formula & space group & method & result \\
\hline
AsSi3Ta2 & P21/m & DFT (r2SCAN) & energy of formation -0.5 eV per atom \\
La3O12Sb5 & I-43m & DFT (r2SCAN) & net moment 0.0 μB per atom \\
Ti11Ta9Ge6C16Sb2 & R-3m & DFT (PBEsol) & net moment 0.0 μB per atom \\
Mg2Se3Sr & P-3m1 & r²SCAN+rVV10 & density 4.41 g/cm³; energy above competing phases 56 meV/atom; cohesive energy 4.00 eV/atom \\